DFT results

r2SCAN, harmonic predicts that triuranium silicide (U3Si) (I4/mmm, #139) (element: U) has a one-dimensional root-mean-square displacement of uranium at 298 K from r2SCAN of 0.069 Å.
r²SCAN gives Pd2Co5FeN2 (I4/mmm, #139) a net magnetic moment μ of 1.24 μB/atom.
r²SCAN predicts that K2Ni2(PO4)3 (P212121) has a bulk modulus of 98 GPa.
r²SCAN predicts that YIn3O6 (P21/c) has a net magnetic moment μ of 0.00 μB/atom.
r2SCAN+rVV10 gives Hg2Ag2GeO5 (C2, #5) a density ρ of 8.42 g/cm3, a signed distance to the hull of all other phases (positive above) of 128 meV atom⁻¹ and a cohesive energy of the solid of 3.29 eV atom⁻¹.
r²SCAN predicts that VFeCuO5 (C2/c, #15) has a rigidity modulus of 51 GPa and a modulus of elasticity in tension of 133 GPa.
r²SCAN gives the orthorhombic lanthanum yttrium oxide(100) surface (Pnma, #62) a γ_surf of 1.11 J/m^2.
r²SCAN predicts that Mn2W5B6 (Amm2, #38) (remark: the magnetic order is undecided) has a net magnetic moment μ of 0.00 μB/atom.
HSE06 gives SiB4CO6 (F-43m) a calculated band gap Eg of 5.63 eV.
r2SCAN+U predicts that Ti2CaO4 (I41/a, #88) has a largest local moment of 0.68 μ_B, a Js of 0.00 T and an energy by which FM order is favored over the best competing order of -19 meV per magnetic atom.
r2SCAN+rVV10 gives MnCrAsF (Pmmn, #59) a largest local moment of 3.96 μ_B, a Js of 0.00 T, an absolute spin polarisation at the Fermi level of 0.00 % and an energy by which FM order is favored over the best competing order of -207 meV per magnetic atom.
r²SCAN gives Fe6MoTa2 (P-6m2, #187) a bulk modulus of 195 GPa.